Computed values

H_i near the SiO₂/Si-strained Si₀.₅Ge₀.₅(001) interface, z = 0.6 Å into a-SiO₂ (z = 0 at interface 1), nearest bonded atoms 1 Si at q = +1 and 1 Si at q = -1
functional: TASK
remark: one site in one model; shallow levels aren't counted; includes a wider rearrangement of the stack; its rebonding leaves an atom further out short of a bond
equilibrium trap charge state with the Fermi level at Ev of Si₀.₅Ge₀.₅: 1 e
stable defect charge state at EF = EC of Si₀.₅Ge₀.₅: -1 e